When S substituting for Se in a sheet of Al2TeSe (1 in 12) is calculated with PBE+D3 (remark: doubtful), the conduction band minimum below the vacuum level is 3.7 eV. When a neutral titanium vacancy (V$_\text{Ti}$) in C54 titanium disilicide (supercell of 36 atoms, under silicon-rich conditions) is calculated with DFT (PBEsol), the defect formation energy is 2.1 eV. We ran DFT (PBE) on the (11-20) surface of B4N2AsP (R3m) (7.4 Å film) and found that its theoretical VBM–CBM gap is 0.0 eV. When cubic ordered ZnTe$_{0.75}$Se$_{0.25}$ (P-43m, no. 215) is calculated with DFT (PBEsol) (remark: doubtful), the static dielectric constant ε$_{0}$ is 11. We ran DFT (PBEsol) on orthorhombic Na$_{3}$Ag$_{2}$Cl$_{5}$(0 1 0) surface (Immm, no. 71) (11.0 Å thin film) and found that its IP is 5.2 eV. When monoclinic LiSbSe$_{2}$(0 1 0) surface (P2$_{1}$/m, no. 11) (17.2 Å thin film) is calculated with revPBE+D3(BJ), the theoretical VBM–CBM gap is 0.3 eV. We ran PBE+D3(BJ) on trigonal lithium indium telluride(11-20) surface (P3m1, no. 156) (6.9 Å thin film) and found that its conduction band minimum below the vacuum level is 4.1 eV. We ran MACE-MPA-0+D3(BJ) (machine-learned potential) on tetragonal ordered ZrSn$_{0.5}$Ge$_{0.5}$O$_{4}$ (I-42m, no. 121) and found that its isotropic shear modulus μ (Hill approximation) is 73.52 GPa, its aggregate Young's modulus Y (VRH) is 198.1 GPa, its elastic stiffness coefficient c$_{11}$ is 383.8 GPa, its elastic stiffness coefficient c$_{12}$ is 159.3 GPa, its elastic stiffness coefficient c$_{13}$ is 133.1 GPa and its elastic stiffness coefficient c$_{33}$ is 334.5 GPa. We ran DFT (PBEsol) on trigonal TaNbC(11-20) surface (P3m1, no. 156) (7.8 Å thin film) and found that its γ$_{surf}$ is 3.5 J m⁻². We ran DFT (PBE) on a (11-20)-oriented film of ordered In$_{0.5}$Al$_{0.5}$P (thickness ≈ 8 Å, indexed as {110} in the underlying cubic cell) and found that its theoretical min. direct gap is 1.742 eV. We ran DFT (PBE) on a substitutional arsenic impurity at the germanium site (As$_\text{Ge}$) in cubic ordered Sn$_{0.5}$Ge$_{0.5}$ (F-43m, no. 216) (25% As-doped) and found that its unit-cell parameter a is 6.269 Å, its mean distance between the dopant and its 4 nearest neighbours is 2.752 Å and its relative change in volume per atom is 3.111 %. We ran SevenNet-l3i5 (machine-learned potential) on tetragonal SrZn$_{2}$Ag(1 1 0) surface (P4/mmm, no. 123) (4.9 Å thin film) and found that its γ$_{surf}$ is 0.3 J m⁻². When hexagonal barium nonahydridorhenate (P6$_{3}$/mmc, no. 194) is calculated with r2SCAN meta-GGA (remark: doubtful: it includes the strain energy of another functional's geometry), the ΔH$_{f}$ is -0.3 eV/atom. When a neutral carbon vacancy (V$_\text{C}$) (next to 2 Nb and 4 Ta) in tetragonal TaNb$_{2}$C$_{3}$ (I4/mmm, no. 139) (30-atom supercell) is calculated with r2SCAN meta-GGA, the average displacement of first-nearest-neighbor atoms away from the defect site is 0.077 Å and the maximum change in position of a host atom is 0.101 Å. We ran DFT (PBE) on tetragonal MnNiO$_{2}$ (P4/mmm, no. 123) (remark: not the ground state) and found that its V/N is 10 A^3/atom. We ran DFT (PBEsol) on orthorhombic NbW$_{2}$Mo(0 1 0) surface (Imm2, no. 44) (6.8 Å thin film) and found that its WF is 4.8 eV. We ran DFT (PBEsol) on tetragonal TaVC$_{2}$(1 1 0) surface (P4/mmm, no. 123) (6.5 Å thin film) and found that its average nearest-neighbor distance is 2.083 Å, its film thickness measured between the outermost atomic centers is 4.463 Å and its minimum atomic pair distance r$_{min}$ is 1.964 Å. We ran MACE-MPA-0 (machine-learned potential) on tetragonal KLaMg$_{2}$O$_{4}$ (P4/mmm, no. 123) and found that its V/N is 15 A^3/atom. We ran DFT (PBEsol) on tetragonal tungsten trioxide(1 0 0) surface (P4/ncc, no. 130) (7.9 Å thin film) and found that its IP is 8.5 eV. When the (100) surface of Fe4Co (C2/m) (6.9 Å film) is calculated with r2SCAN meta-GGA (remark: doubtful), the density of electronic states g(E) within roughly 0.2 eV on either side of the Fermi level is 1.868 states/eV per atom. When Sr2PbO4-type cadmium stannate(0 1 0) surface (5.0 Å thin film) is calculated with HSE06@PBE, the IP is 6.9 eV. We ran PET-OMat-S (machine-learned potential) on trigonal CuZnSSe(11-20) surface (P3m1, no. 156) (7.6 Å thin film) and found that its γ$_{surf}$ is 0.4 J m⁻². When a neutral silver vacancy (V$_\text{Ag}$) in cubic Li$_{3}$Ag (Fm-3m, no. 225) (32-atom supercell) is calculated with vdW-DF-cx, the density of electronic states g(E) within roughly 0.4 eV on either side of the Fermi level is 0.371 states/eV per atom. When rhombohedral BiAlO$_{3}$(11-20) surface (8.0 Å thin film) is calculated with r2SCAN meta-GGA, the IP is 5.9 eV. We ran rev-vdW-DF2 on As substituting for Te (site 2 of 2) in W2SSeTe2 (P3m1) (1 in 8) and found that its substitution energy E$_{sub}$ is 0.4 eV. When trigonal NaCuCl$_{2}$ (P3m1, no. 156) is calculated with DFT (PBE) (remark: doubtful), the hole effective mass m$_{h}$* harmonically averaged over directions is 1.385 m_0. When GeSiCSn (R3m) is calculated with DFT (PBE), the V/N is 19 A^3/atom. We ran revTPSS on hexagonal LaZn$_{3}$Si$_{2}$ (P6/mmm, no. 191) and found that its density of electronic states g(E) within roughly 0.4 eV on either side of the Fermi level is 0.452 states/eV per atom. When monoclinic TaNbO$_{5}$(0 1 0) surface (P2$_{1}$/m, no. 11) (5.7 Å thin film) is calculated with DFT (PBEsol), the γ$_{surf}$ is 0.7 J m⁻². We ran r2SCAN meta-GGA on a neutral tungsten vacancy (V$_\text{W}$) in hexagonal WTaN$_{2}$ (P-6m2, no. 187) (vs. pure elements, 36 atoms/cell) and found that its defect formation energy is -2.7 eV. When thortveitite-type cadmium pyroarsenate(1 1 0) surface (5.5 Å thin film) is calculated with DFT (PBEsol), the average nearest-neighbor distance is 1.807 Å, the film thickness measured between the outermost atomic centers is 4.473 Å and the minimum atomic pair distance r$_{min}$ is 1.703 Å. When Ga2AlSb3 (P3m1) is calculated with HSE06@PBE, the theoretical VBM–CBM gap is 1.1 eV.